Task: estimate the r2SCAN result for Nb2Pd9In (space group P4/mmm, No. 123).
Answer: calculated band gap 0.00 eV

Task: estimate the r2SCAN result for Ni7Al3 (space group C2/m, No. 12).
Answer: density of states at the Fermi level 0.56 per eV per atom

Task: estimate the r²SCAN+U result for MnGa2AsO8 (space group Cmmm, No. 65).
Answer: imaginary part of the interband dielectric function at 0.5 eV 7.7, imaginary part of the interband dielectric function at 0.75 eV 2.9, imaginary part of the interband dielectric function at 1 eV 1.5, imaginary part of the interband dielectric function at 1.25 eV 1.2, imaginary part of the interband dielectric function at 1.5 eV 1.0 and imaginary part of the interband dielectric function at 2 eV 0.39

Task: estimate the r²SCAN+U shifted to the HSE06 gap result for TlCrMo2O8 (space group P-3m1, No. 164).
Answer: photon energy at which the direct absorption coefficient reaches 1 μm⁻¹ 4.36 eV, calculated E_onset − E_g 0.20 eV, photon energy at which the direct absorption coefficient reaches 10 μm⁻¹ 4.51 eV, direct absorption coefficient at 589 nm 0.00 per μm and maximum theoretical PV efficiency for a 0.5-micrometer-thick absorber (direct absorption only) 0.0 %

Q: What does r²SCAN+rVV10 give for the 119Sn Mössbauer spectrum of Sc6Sn2BiTe3 (space group C2/m, No. 12)?
A: The isomeric shift of Sn referred to CaSnO3 or SnO2 is 1.90 mm/s, the Mössbauer quadrupole splitting of tin is 0.05 mm/s, the main component V_zz of the EFG tensor at Sn is -0.58 ×10²¹ V/m² and the asymmetry parameter of the electric field gradient at Sn is 0.26.

Q: What does HSE06 give for BaGeRuO6 (space group P312, No. 149)?
A: The calculated band gap is 1.72 eV.

Q: What does r2SCAN give for KMn(SeO4)2 (space group P-1, No. 2)?
A: The main component V_zz of the EFG tensor at K is -2.28 ×10²¹ V/m², the asymmetry parameter of the electric field gradient at K is 0.18, the modulus of the potassium nuclear quadrupole coupling e²Qq/h is 3.33 MHz, the highest ν_NQR(K) is 1.67 MHz, the main component V_zz of the EFG tensor at Mn is -4.25 ×10²¹ V/m² and the asymmetry parameter of the electric field gradient at Mn is 0.27.

Task: estimate the r2SCAN result for Ag14AuIn (space group Amm2, No. 38).
Answer: density of states at the Fermi level 0.25 per eV per atom

Q: What does r2SCAN give for Na2YMnSe4 (space group P2/m, No. 10)?
A: The main component V_zz of the EFG tensor at Y is -1.97 ×10²¹ V/m², the asymmetry parameter of the electric field gradient at Y is 0.32, the main component V_zz of the EFG tensor at Mn is 0.70 ×10²¹ V/m², the asymmetry parameter of the electric field gradient at Mn is 0.93, the modulus of the manganese nuclear quadrupole coupling e²Qq/h is 5.61 MHz and the highest ν_NQR(Mn) is 1.50 MHz.

Q: What does r²SCAN+U give for Ni4CoO8 (space group C2/m, No. 12)?
A: The relative change in magnetic moment per unit volumetric strain, (dM/M)/(dV/V) is 0.79 and the bulk modulus (K) is 121 GPa.

Task: estimate the r²SCAN+rVV10 result for silicon arsenide (space group Cmc2_1, No. 36).
Answer: electron band mass 0.40 mₑ

Task: estimate the r²SCAN+rVV10 result for C4H8Br4O2Sn (space group Pbcn, No. 60).
Answer: hydrostatic pressure coefficient of the energy gap 6.6 meV/GPa, calculated volume deformation potential of the band gap a_V -0.10 eV, calculated volume deformation potential of the minimum direct band gap -0.12 eV and bulk modulus (K) 15.3 GPa

Task: estimate the r2SCAN result for EuPdSi (space group P213).
Answer: shear modulus 22.1 GPa, E-modulus 60.8 GPa, Poisson's ratio 0.37, theoretical density 7.17 g cm⁻³, bulk modulus (K) 80.8 GPa and universal anisotropy index A^U 0.95

Q: What does r²SCAN+rVV10 give for Cs2KAlP2 (space group Ibam, No. 72)?
A: The mean Bader atomic volume of cesium is 39.8 Å3, the mean Bader atomic volume of potassium is 20.1 Å3, the mean Bader atomic volume of aluminum is 7.1 Å3 and the mean Bader atomic volume of phosphorus is 40.7 Å3.

Q: What does r²SCAN+rVV10 give for Pr2Bi (space group I4/mmm)?
A: The cell volume per atom is 32.6 A^3/atom.

Q: What does r2SCAN give for MnRh5Al4 (space group P4/mmm, No. 123)?
A: The Re ε_r at 633 nm wavelength is 0.79 and the imaginary relative permittivity (2nk) at 633 nm is 20.

Q: What does r²SCAN+rVV10 give for C13H6O4S5 (space group Cm)?
A: The closest C–H contact distance is 1.08 Å, the closest C–O contact distance is 1.22 Å, the C–C nearest-neighbor distance is 1.37 Å and the closest C–S contact distance is 1.65 Å.

Task: estimate the r²SCAN + SOC result for C7H6CuN5 (space group P2_1, No. 4).
Answer: magnitude of the valence-band spin splitting 12 meV and conduction band spin-splitting energy 1 meV

Task: estimate the r²SCAN+U result for Cu3Co4ZrO12 (space group Immm).
Answer: cell volume per atom 8.9 A^3/atom

Q: What does r2SCAN give for Ca2RuIr3Ge4 (space group P-4m2, No. 115)?
A: The stiffness coefficient c11 is 200 GPa, the stiffness coefficient c12 is 108 GPa, the stiffness coefficient c13 is 123 GPa, the stiffness coefficient c33 is 193 GPa, the stiffness coefficient c44 is 38.3 GPa and the stiffness coefficient c66 is 52.9 GPa.

Q: What does r2SCAN give for YBiO2Se (space group P2_1/m, No. 11)?
A: The number of 2p electrons per oxygen atom in filled states is 4.9, the centre of gravity of the occupied O 2p states with respect to the top of the valence band is -3.54 eV, the number of 4p electrons per selenium atom in filled states is 4.8 and the centre of gravity of the occupied Se 4p states with respect to the top of the valence band is -1.35 eV.

Task: estimate the r2SCAN result for Pr3Os (space group Pnma, No. 62).
Answer: formation enthalpy -0.08 eV per atom

Task: estimate the r2SCAN result for Zr3Ru4Zn (space group P4/mmm, No. 123).
Answer: mean Bader atomic volume of zirconium 12.8 Å3, mean Bader atomic volume of ruthenium 20.1 Å3 and mean Bader atomic volume of zinc 12.0 Å3

Task: estimate the r²SCAN+U+rVV10 result for CsBiFeCl6 (space group C2, No. 5).
Answer: calculated smallest direct band-gap energy E_g,dir 3.16 eV and calculated electronic band gap E_g with SOC included 2.44 eV